Calculated properties

amorphous 3:1:1 indium-gallium-zinc oxide, O atom (neighbours In at 2.12 Å (which has 4 O), In at 2.13 Å (4 O), In at 2.28 Å (6 O), In at 2.40 Å (6 O); 2.31 Å from the defect) at an O vacancy (charge +2; the missing O was bonded to 2 In and 2 Zn; nearest metals Zn at 2.1 Å, In at 2.2 Å, In at 2.4 Å, Zn at 3.1 Å and In at 3.8 Å)
functional: LAK with a full core hole on r2SCAN geometries
remark: such values missed their lab check; a learned potential made the glass
E_onset(with defect) − E_onset(without defect) for the same atom's O K-edge absorption: -0.77 eV
ΔE_centroid (O K-edge XAS, relative to the same atom without the defect): -0.38 eV

amorphous In-Ga oxide (In:Ga = 2:1), O atom (neighbours Ga at 1.88 Å (which has 4 O), In at 2.09 Å (5 O), In at 2.13 Å (5 O); 2.59 Å from the defect) at an O vacancy (charge +2; the missing O was bonded to 4 In; nearest metals In at 2.1 Å, In at 2.2 Å, In at 2.4 Å, In at 2.7 Å and In at 3.2 Å)
functional: LAK with a full core hole on r2SCAN geometries
remark: such values missed their lab check; a learned potential made the glass
E_onset(with defect) − E_onset(without defect) for the same atom's O K-edge absorption: -0.36 eV
ΔE_centroid (O K-edge XAS, relative to the same atom without the defect): 0.16 eV

amorphous In-Ga-Zn oxide (In:Ga:Zn = 1:4:1), O atom (of a hydroxyl; neighbours Ga at 1.89 Å (which has 4 O), In at 2.35 Å (6 O), Zn at 2.38 Å (5 O); H at 0.970 Å; 0.97 Å from the defect) at interstitial H (charge +1; as a hydroxyl; nearest metals Ga at 2.4 Å, In at 2.7 Å, Ga at 3.0 Å, Zn at 3.1 Å and Ga at 3.4 Å)
functional: LAK with a full core hole on r2SCAN geometries
remark: such values missed their lab check; a learned potential made the glass
E_onset(with defect) − E_onset(without defect) for the same atom's O K-edge absorption: 2.17 eV
ΔE_centroid (O K-edge XAS, relative to the same atom without the defect): 0.87 eV

amorphous In-Ga-Zn oxide (In:Ga:Zn = 1:2:1), O atom (neighbours Ga at 1.82 Å (which has 4 O), Ga at 1.85 Å (4 O), In at 2.30 Å (4 O); 3.62 Å from the defect) at an O vacancy (charge 0; the missing O was bonded to 1 In and 3 Ga; nearest metals Ga at 1.4 Å, In at 2.0 Å, Ga at 2.3 Å, Ga at 2.6 Å and Ga at 3.5 Å)
functional: r2SCAN with half a core hole
remark: such values missed their lab check; a learned potential made the glass
E_onset(with defect) − E_onset(without defect) for the same atom's O K-edge absorption: -0.55 eV
ΔE_centroid (O K-edge XAS, relative to the same atom without the defect): -0.18 eV

amorphous In-Ga mixed oxide with a molar In-to-Ga ratio of 1:2, O atom (neighbours Ga at 1.86 Å (which has 4 O), Ga at 1.87 Å (5 O), Ga at 1.91 Å (4 O); 3.06 Å from the defect) at an O vacancy (charge +2; the missing O was bonded to 2 Ga; nearest metals Ga at 1.9 Å, Ga at 2.7 Å, Ga at 2.8 Å, In at 2.8 Å and Ga at 3.1 Å)
functional: LAK with a full core hole on r2SCAN geometries
remark: such values missed their lab check; a learned potential made the glass
E_onset(with defect) − E_onset(without defect) for the same atom's O K-edge absorption: 0.16 eV
ΔE_centroid (O K-edge XAS, relative to the same atom without the defect): 0.39 eV

amorphous In-Ga-Zn oxide (In:Ga:Zn = 2:1:2), O atom (of a hydroxyl; neighbours Zn at 1.94 Å (which has 4 O), In at 2.06 Å (5 O); H at 0.987 Å; 0.99 Å from the defect) at interstitial H (charge +1; as a hydroxyl; nearest metals Zn at 2.5 Å, In at 2.7 Å, Zn at 2.7 Å, In at 2.8 Å and In at 3.5 Å)
functional: r2SCAN with half a core hole
remark: such values missed their lab check; a learned potential made the glass; includes a lasting rearrangement of the glass
E_onset(with defect) − E_onset(without defect) for the same atom's O K-edge absorption: 2.27 eV
ΔE_centroid (O K-edge XAS, relative to the same atom without the defect): 1.67 eV

amorphous 3:2:1 indium-gallium-zinc oxide, O atom (neighbours Ga at 1.85 Å (which has 4 O), Zn at 1.86 Å (4 O), In at 2.06 Å (5 O); 2.32 Å from the defect) at an O vacancy (charge +2; the missing O was bonded to 1 In, 2 Ga and 1 Zn; nearest metals In at 2.3 Å, Zn at 2.4 Å, Ga at 2.6 Å, Ga at 2.7 Å and Ga at 3.1 Å)
functional: r2SCAN with a full core hole
remark: such values missed their lab check; a learned potential made the glass
E_onset(with defect) − E_onset(without defect) for the same atom's O K-edge absorption: -0.02 eV
ΔE_centroid (O K-edge XAS, relative to the same atom without the defect): -0.17 eV

a-InGaZnO4 model prepared by cooling at 3 K/ps, O atom (of a hydroxyl; neighbours In at 2.14 Å (which has 5 O), In at 2.25 Å (5 O); H at 0.979 Å; 0.98 Å from the defect) at interstitial H (charge +1; as a hydroxyl; nearest metals In at 2.6 Å, In at 2.6 Å, In at 2.6 Å, Zn at 2.7 Å and Zn at 3.0 Å)
functional: r2SCAN with a full core hole
remark: such values missed their lab check; a learned potential made the glass
E_onset(with defect) − E_onset(without defect) for the same atom's O K-edge absorption: 1.51 eV
ΔE_centroid (O K-edge XAS, relative to the same atom without the defect): 0.72 eV

amorphous 2:1:3 indium-gallium-zinc oxide, O atom (of a hydroxyl; neighbours Ga at 2.00 Å (which has 5 O), Zn at 2.04 Å (4 O), In at 2.35 Å (6 O); H at 0.974 Å; 0.97 Å from the defect) at interstitial H (charge +1; as a hydroxyl; nearest metals Ga at 2.4 Å, In at 2.5 Å, Zn at 2.6 Å, Zn at 2.7 Å and In at 3.2 Å)
functional: LAK with a full core hole on r2SCAN geometries
remark: such values missed their lab check; a learned potential made the glass; includes a lasting rearrangement of the glass
E_onset(with defect) − E_onset(without defect) for the same atom's O K-edge absorption: 1.50 eV
ΔE_centroid (O K-edge XAS, relative to the same atom without the defect): 0.97 eV

amorphous In-Zn mixed oxide with a molar In-to-Zn ratio of 2:1, O atom (of a hydroxyl; neighbours In at 2.19 Å (which has 6 O), In at 2.23 Å (5 O), In at 2.23 Å (5 O); H at 0.986 Å; 0.99 Å from the defect) at interstitial H (charge +1; as a hydroxyl; nearest metals Zn at 2.3 Å, In at 2.6 Å, In at 2.7 Å, In at 2.7 Å and In at 2.8 Å)
functional: LAK with a full core hole on r2SCAN geometries
remark: such values missed their lab check; a learned potential made the glass; the structure isn't a minimum in HSE06
E_onset(with defect) − E_onset(without defect) for the same atom's O K-edge absorption: 1.85 eV
ΔE_centroid (O K-edge XAS, relative to the same atom without the defect): 1.04 eV

amorphous 5:1:6 indium-gallium-zinc oxide, O atom (neighbours Zn at 1.88 Å (which has 3 O), In at 2.06 Å (4 O), In at 2.12 Å (5 O); 2.43 Å from the defect) at an O vacancy (charge +2; the missing O was bonded to 3 In and 1 Ga; nearest metals In at 2.4 Å, In at 2.5 Å, Ga at 2.6 Å, In at 2.8 Å and Zn at 3.4 Å)
functional: LAK with a full core hole on r2SCAN geometries
remark: such values missed their lab check; a learned potential made the glass
E_onset(with defect) − E_onset(without defect) for the same atom's O K-edge absorption: -0.14 eV
ΔE_centroid (O K-edge XAS, relative to the same atom without the defect): -0.26 eV

amorphous Ga-Zn mixed oxide with a molar Ga-to-Zn ratio of 1:2, O atom (of a hydroxyl; neighbours Zn at 1.99 Å (which has 4 O), Zn at 2.01 Å (4 O), Zn at 2.03 Å (5 O); H at 0.985 Å; 0.99 Å from the defect) at interstitial H (charge +1; as a hydroxyl; nearest metals Zn at 2.4 Å, Zn at 2.4 Å, Zn at 2.4 Å, Ga at 2.6 Å and Zn at 2.8 Å)
functional: LAK with a full core hole on r2SCAN geometries
remark: such values missed their lab check; a learned potential made the glass; includes a lasting rearrangement of the glass
E_onset(with defect) − E_onset(without defect) for the same atom's O K-edge absorption: 1.82 eV
ΔE_centroid (O K-edge XAS, relative to the same atom without the defect): 1.21 eV

amorphous 3:1:2 indium-gallium-zinc oxide, O atom (neighbours Ga at 1.83 Å (which has 4 O), In at 2.11 Å (5 O), Zn at 2.18 Å (4 O), In at 2.33 Å (6 O); 1.65 Å from the defect) at an O vacancy (charge +2; the missing O was bonded to 1 In, 2 Ga and 1 Zn; nearest metals Zn at 2.2 Å, Ga at 2.3 Å, Ga at 2.4 Å, In at 2.5 Å and Zn at 3.4 Å)
functional: r2SCAN with a full core hole
remark: such values missed their lab check; a learned potential made the glass
E_onset(with defect) − E_onset(without defect) for the same atom's O K-edge absorption: 0.34 eV
ΔE_centroid (O K-edge XAS, relative to the same atom without the defect): -0.19 eV

amorphous 2:1:1 indium-gallium-zinc oxide, O atom (of a hydroxyl; neighbours Ga at 1.88 Å (which has 4 O), Ga at 1.92 Å (5 O); H at 0.981 Å; 0.98 Å from the defect) at interstitial H (charge +1; as a hydroxyl; nearest metals Ga at 2.4 Å, Ga at 2.6 Å, Ga at 2.8 Å, In at 3.1 Å and Zn at 3.1 Å)
functional: r2SCAN with half a core hole
remark: such values missed their lab check; a learned potential made the glass
E_onset(with defect) − E_onset(without defect) for the same atom's O K-edge absorption: 2.33 eV
ΔE_centroid (O K-edge XAS, relative to the same atom without the defect): 1.60 eV

amorphous In-Zn oxide (In:Zn = 1:5), O atom (neighbours Zn at 1.99 Å (which has 4 O), Zn at 2.02 Å (4 O), Zn at 2.02 Å (4 O), In at 2.21 Å (5 O); 2.44 Å from the defect) at an O vacancy (charge +2; the missing O was bonded to 2 In and 2 Zn; nearest metals Zn at 2.0 Å, In at 2.4 Å, Zn at 2.6 Å, In at 2.9 Å and Zn at 3.3 Å)
functional: r2SCAN with half a core hole
remark: such values missed their lab check; a learned potential made the glass
E_onset(with defect) − E_onset(without defect) for the same atom's O K-edge absorption: -0.36 eV
ΔE_centroid (O K-edge XAS, relative to the same atom without the defect): 0.03 eV

amorphous In-Ga mixed oxide with a molar In-to-Ga ratio of 1:5, O atom (neighbours Ga at 1.81 Å (which has 4 O), Ga at 1.92 Å (3 O), In at 2.12 Å (5 O); 2.17 Å from the defect) at an O vacancy (charge 0; the missing O was bonded to 4 Ga; nearest metals Ga at 1.3 Å, Ga at 1.6 Å, Ga at 2.3 Å, Ga at 2.3 Å and Ga at 3.4 Å)
functional: r2SCAN with half a core hole
remark: such values missed their lab check; a learned potential made the glass
E_onset(with defect) − E_onset(without defect) for the same atom's O K-edge absorption: -0.01 eV
ΔE_centroid (O K-edge XAS, relative to the same atom without the defect): -0.70 eV